| Formula | Space group | Case | Functional | Work function Φ [eV] |
|---|---|---|---|---|
| VMo | P4/nmm, #129 | (100) surface, 12.2 Å slab | MS-B86bl | 3.77 |
| Nb<sub>2</sub>Pt | I4/mcm, #140 | (101) surface, 6.0 Å slab | HISS | 4.37 |
| Ti2Co2Pd | P4/mbm | (101) surface, 9.3 Å film | MS-B86bl | 3.72 |
| Pt<sub>3</sub>Te<sub>2</sub> | R32, #155 | (10-10) surface, 7.8 Å slab | DFT (r2SCAN) | 4.74 |